Calculated properties

According to DD-RSH-CAM, a Na substitutional on Si (Na_{Si}) in beta-Si3N4 has a zero-phonon line for electron capture in charge state -2 of 3.96 eV, a Franck–Condon shift for electron capture at charge -2 of 1.51 eV, a photoluminescence peak energy for radiative recombination of a conduction-band electron with the defect in charge state -2 of 2.45 eV and a photoluminescence linewidth at 300 K for recombination of a conduction-band electron with the defect in charge state -2 of 0.85 eV.
At the r2SCAN level, W replacing Ga, with added H, close to the interface of the a-SiO2/a-InGaZnO4 heterostructure, model no. 2 (2.5 Å into the amorphous InGaZnO4 from interface 1) (remark: one site in one model; a metastable level in HSE06; the glass itself may hold the carrier; the passivant doesn't stay bonded at the defect; includes a wider rearrangement of the stack; an unsure charge correction; its depth differs with its charge; the same calculation in HSE06 missed its lab check) shows a trap energy E_T − E_V for the +3/+2 transition, with respect to the a-InGaZnO4 valence band of 1.49 eV.
At the r²SCAN+rVV10 level, the polar Pca2₁ phase of Hf0.5Zr0.5O2 with 6.25 cat.% Ce ((111) film at -3% biaxial strain, one quasi-random Hf15Zr15Ce2O64 cell, single domain, axis 1 the long one and 3 along the polarization as counted from fluorite) (remark: not checked against measurements) shows a piezoelectric tensor component e33 of -2.42 C/m², a piezoelectric tensor component e31 of -1.16 C/m², a piezoelectric tensor component e32 of -1.93 C/m², a piezoelectric tensor component e15 of -0.07 C/m² and a piezoelectric tensor component e24 of 0.81 C/m².
At the optB88-vdW//rev-vdW-DF2 level, the reaction Cu(CF3C(O)CC(CF3)O)(vtms)* → Cu(vtms)* + CF3C(O)CC(CF3)O* on Cu(111) (vtms: vinyltrimethylsilane, SiC5H12) (remark: the same calculation in rev-vdW-DF2 missed its lab check; no saddle was found on the path; the top lies below the separated reactants or products) shows an E_a along the proposed path (from the adsorbed reactant) of 0.02 eV.
According to r²SCAN+rVV10, a free-standing wurtzite (P6_3mc) AlN(0001) slab with 6 cation layers (2×2 cell, with 4 × (Cl⁻ added on the positive face and H⁺ added on the negative face) per 33 Å² cell) (remark: not checked against measurements) has a polar displacement ratio u_mid/u_bulk (mid-film component along u_bulk) of 114 %, a magnitude of the lateral cation–anion polar displacement at the film's mid-thickness of 0.000 Å and a mid-slab polar offset of cations from anions in the direction of the positive surface of 0.672 Å.
According to transition-state theory on HSE06-D3(BJ)//r²SCAN+rVV10, tris(dimethylamino)(methyl)silane adsorbed on amorphous HfO2 with 6.7 OH per nm² (1.19 nm² cell) (remark: not checked against measurements; one patch of a glass that a learned potential made) has an Arrhenius activation energy of molecular desorption at 250 °C of 1.23 eV, a log10[k_des,mol (s⁻¹)] at 150 °C of 5.1, a log10[k_des,mol (s⁻¹)] at 250 °C of 7.9, a log10[k_des,mol (s⁻¹)] at 350 °C of 9.8 and a log10[k_des,mol (s⁻¹)] at 450 °C of 11.2.
According to scalar-relativistic MP2, the isolated neutral Cl–Re diatomic system (lowest electronic state found, classical scattering by the repulsive part of the potential, by centre-of-mass energy) (remark: not checked against measurements) has a momentum-transport cross section for collisions at 100 eV of 4.06 Å², a momentum-transport cross section for collisions at 300 eV of 2.56 Å², a momentum-transport cross section for collisions at 1000 eV of 1.38 Å² and a momentum-transport cross section for collisions at 3000 eV of 0.712 Å².
According to harmonic transition-state theory on optB88-vdW//rev-vdW-DF2, the reaction SiCl2F2* → SiCl2F* + F* on Si-terminated tetragonal WSi2(112) (remark: the same calculation in rev-vdW-DF2 missed its lab check on barriers) has a base-10 logarithm of the forward reaction rate constant in s⁻¹ at 200 °C of 1.2, a base-10 logarithm of the forward reaction rate constant in s⁻¹ at 300 °C of 3.2, a base-10 logarithm of the forward reaction rate constant in s⁻¹ at 400 °C of 4.5, a 300 °C reverse rate constant per site at unit coverages, log10(k/s⁻¹) of -7.0 and a log10 of the reactive sticking coefficient at 300 °C of -9.6.
At the r2SCAN level, Al-Ta co-doped m-ZrO2 (P21/c), 6.25 cat% Al and 6.25 cat% Ta (clamped to the polar phase's (001) plane at 0% biaxial strain, in its own lowest orientation, one quasi-random Zr28Al2Ta2O64 cell) (remark: not checked against measurements) shows a short lattice constant of the pseudocubic cell of 5.030 Å, an intermediate pseudo-cubic cell parameter of 5.281 Å and a longest pseudocubic axis of 5.295 Å.
At the rev-vdW-DF2//r²SCAN+rVV10 level, the reaction Si3H8(g) → Si2H5* + SiH3* (dissociative adsorption) at the two atoms of one dimer (bare Ge and bare Ge) on otherwise Cl-covered Ge(001)-2×1 (2.56 nm² cell) (remark: r2SCAN+rVV10 missed its lab check on barriers; one fragment hasn't reached its own site; other bonds change too) shows a reverse activation energy of 0.10 eV.
According to ωB97M-V/SMD//B3LYP-D4, the aqueous cleavage of the Si-N bond of Si(SiH3)(NH2)2-NHSiH3 (a cluster model of silicon-rich nitride) by acid hydrolysis with H3O⁺ (3 further explicit waters, etchant at 1 mol/L, associative path) (remark: this method missed its lab check) has an electronic energy of the third intermediate (an adduct) with respect to the isolated reactants of -133.6 kJ mol⁻¹ and an electronic energy of the post-reaction complex with respect to the separated reactants of -177.6 kJ mol⁻¹.
At the r²SCAN+rVV10 level, a surface Al atom (bonded to 6 Ru and 3 Al, and to 2 C of the adsorbate; 0.3 Å below the adsorbate-free surface's top heavy atom) beside reacted thiophene (rearranged) on bare, unpassivated (110) RuAl (coverage 1.00 per nm²) (remark: other products may be lower) shows a smallest bond length d(Al–Ru) of 2.38 Å, a maximum Al–Ru bond length of 2.67 Å, a shortest Al-Al bond distance of 2.77 Å, a d_max(Al–Al) of 2.95 Å, a shortest Al–C_ads bond distance of 2.01 Å and a longest Al–C bond length to the adsorbate of 2.14 Å.